| Compound | Symmetry | Method | Result |
|---|---|---|---|
| monoclinic GaAlIn₂Se₄ | Cm | DFT-LDA | conduction-band effective mass 0.28 m0 |
| tetragonal GaZn₂PN₄ | I4̄ | DFT (PBEsol) | static k value 10.4 |